DFT results

trigonal GaCuLa [No. 157], neutral hydrogen in an interstitial position, 27-atom simulation cell, with respect to the elemental phases by r2SCAN+SOC (remark: doubtful: it includes the strain energy of another functional's geometry) => formation enthalpy -0.48 eV
triclinic Cd$_{6}$SeTe$_{5}$ [No. 1], neutral vacancy on the tellurium sublattice (site 4 of 5), 24-atom simulation cell, with respect to the elemental phases by rev-vdW-DF2 (remark: doubtful: it includes the strain energy of another functional's geometry) => formation enthalpy 2.24 eV
K2PdF4 [P4/mmm], neutral Pd vacancy, 28-atom cell, from the pure elements by DFT-LDA (remark: doubtful: it includes the strain energy of another functional's geometry) => formation enthalpy 4.00 eV
rhombohedral Cu$_{3}$K$_{2}$RbAs$_{2}$ [No. 166], neutral vacancy on the rubidium sublattice, 32-atom simulation cell, with respect to the elemental phases by mBEEF (remark: doubtful: it includes the strain energy of another functional's geometry) => formation enthalpy 1.59 eV
Ba2Sr2Pd [P4/mmm], neutral H interstitial, 30-atom cell, from the pure elements by BEEF-vdW (remark: doubtful: it includes the strain energy of another functional's geometry) => formation enthalpy -0.51 eV
tetragonal ZnCu$_{3}$Ca$_{2}$Ge$_{4}$ [No. 115], neutral vacancy on the germanium sublattice (site 3 of 3), 30-atom simulation cell, with respect to the elemental phases by DFT-LDA (remark: doubtful: it includes the strain energy of another functional's geometry) => formation enthalpy 2.32 eV
tetragonal RhV$_{5}$Si$_{2}$ [No. 115], neutral vacancy on the vanadium sublattice (site 1 of 2), 32-atom simulation cell, with respect to the elemental phases by optB86b-vdW (remark: doubtful: it includes the strain energy of another functional's geometry) => formation enthalpy 2.19 eV
monoclinic Sn$_{3}$Pb$_{4}$S$_{5}$Se$_{2}$ [No. 8], neutral antisite lead on the tin sublattice (site 3 of 3), 42-atom simulation cell, with respect to the elemental phases by PET-MAD-S 1.6 (machine-learned potential) => formation enthalpy -0.61 eV